First-principles data

compound, symmetry, theory, remark, energy of mixing from InGaO3 and AlGaO3 in the P61 structure [meV/atom]
AlGa₆In₅O₁₈, P1, LDA, doubtful: it includes the strain energy of another functional's geometry, 8.711